Simulation summary

hybrid DFT (HSE06) predicts that a Ba atom occupying a Pb lattice site in tetragonal TiPbO3 (P4mm) has a nearest-neighbour Ba–O distance, charge state 0 of 2.72 angstrom and a Ba displacement from the ideal lattice site, charge state 0 of 0.34 angstrom.
hybrid DFT (HSE06) gives a Ba atom occupying a Zr lattice site in ordered Hf0.5Zr0.5O2 (Cmmm) (remark: this charge state isn't settled) a nearest-neighbour Ba–O distance, charge state +2 of 2.36 angstrom, a Ba displacement from the ideal lattice site, charge state +2 of 0.73 angstrom, a nearest-neighbour Ba–O distance, charge state -2 of 2.40 angstrom and a Ba displacement from the ideal lattice site, charge state -2 of 0.35 angstrom.
hybrid DFT (HSE06) predicts that Ba on Li's site in ferroelectric LiNbO3 (R3c) has a nearest-neighbour Ba–O distance, charge state +1 of 2.38 angstrom, a Ba displacement from the ideal lattice site, charge state +1 of 0.54 angstrom, a nearest-neighbour Ba–O distance, charge state 0 of 2.39 angstrom and a Ba displacement from the ideal lattice site, charge state 0 of 0.56 angstrom.
hybrid DFT (HSE06) gives a Ba atom occupying a Ta lattice site in ferroelectric TaLiO3 (R3c) a nearest-neighbour Ba–O distance, charge state +3 of 2.52 angstrom, a Ba displacement from the ideal lattice site, charge state +3 of 0.43 angstrom, a nearest-neighbour Ba–O distance, charge state +1 of 2.40 angstrom, a Ba displacement from the ideal lattice site, charge state +1 of 0.49 angstrom, a nearest-neighbour Ba–O distance, charge state -1 of 2.40 angstrom and a Ba displacement from the ideal lattice site, charge state -1 of 0.63 angstrom.